Formula; Space group; Case; Functional; Result
monoclinic scandium aluminum nitride ScAl₇N₈; Cm; substitutional Sb on the Sc site, chemically ordered alloy; DD-RSH-CAM; "nearest-neighbor Sb-N distance (charge state +2) 1.96 angstrom; magnitude of the Sb displacement from its lattice site for defect charge +2 0.03 angstrom; nearest-neighbor Sb-N distance (charge state 0) 2.04 angstrom; magnitude of the Sb displacement from its lattice site for defect charge 0 0.08 angstrom; nearest-neighbor Sb-N distance (charge state -1) 2.07 angstrom; magnitude of the Sb displacement from its lattice site for defect charge -1 0.24 angstrom"
wurtzite GaN; P63mc; Sb on Ga's site; HSE06; "nearest-neighbor Sb-N distance (charge state +2) 1.97 angstrom; magnitude of the Sb displacement from its lattice site for defect charge +2 0.02 angstrom; nearest-neighbor Sb-N distance (charge state +1) 2.06 angstrom; magnitude of the Sb displacement from its lattice site for defect charge +1 0.02 angstrom; nearest-neighbor Sb-N distance (charge state 0) 2.08 angstrom; magnitude of the Sb displacement from its lattice site for defect charge 0 0.08 angstrom"
GaAl7N8; Cm; Sb on Ga's site, an ordered alloy; r²SCAN; "nearest-neighbor Sb-N distance (charge state -2) 2.16 angstrom; magnitude of the Sb displacement from its lattice site for defect charge -2 0.42 angstrom"
monoclinic indium aluminum nitride InAl₇N₈; Cm; substitutional Sb on the Al site, ordered alloy, Wyckoff position 2a, coordinated by 4 N at an average distance of 1.91 Å; DD-RSH-CAM; "nearest-neighbor Sb-N distance (charge state -1) 2.12 angstrom; magnitude of the Sb displacement from its lattice site for defect charge -1 0.31 angstrom; nearest-neighbor Sb-N distance (charge state -2) 2.25 angstrom; magnitude of the Sb displacement from its lattice site for defect charge -2 0.36 angstrom"
monoclinic Al₇BN₈; Cm; substitutional Sb on the Al site, atomically ordered alloy, substitution at the 4b Wyckoff site, 4 neighbouring N atoms, average site–N distance 1.90 Å; HSE06; "nearest-neighbor Sb-N distance (charge state +2) 1.95 angstrom; magnitude of the Sb displacement from its lattice site for defect charge +2 0.05 angstrom; nearest-neighbor Sb-N distance (charge state +1) 2.00 angstrom; magnitude of the Sb displacement from its lattice site for defect charge +1 0.20 angstrom; nearest-neighbor Sb-N distance (charge state 0) 2.05 angstrom; magnitude of the Sb displacement from its lattice site for defect charge 0 0.33 angstrom"
orthorhombic tritantalum pentanitride; -; substitutional Sb on the Ta site, 8f position, CN = 6 (N), average neighbour distance 2.09 Å; DD-RSH-CAM; "nearest-neighbor Sb-N distance (charge state 0) 2.00 angstrom; magnitude of the Sb displacement from its lattice site for defect charge 0 0.05 angstrom"